DFT results

Sr10N4SeS3 [P1], -1% biaxial strain in the (010) plane by PBEsol → hole effective mass (harmonic mean over directions) 1.795 m0, energy difference ΔE with respect to the unstrained lattice 1.638 meV per atom, average of the two in-plane principal stresses (tension taken as positive) -1.076 GPa
F₆Ga₂MoNa [Fm3̄m] by r2SCAN (remark: doubtful) → hole effective mass (harmonic mean over directions) 7.037 m0
InO₈ScSe₂ [P3̄m1] by r2SCAN (remark: doubtful: two programs disagree under PBEsol) → hole effective mass (harmonic mean over directions) 4.046 m0
hafnium dioxide [Pca2₁], -1.5% uniaxial strain along [001] by HLE16 → hole effective mass (harmonic mean over directions) 2.093 m0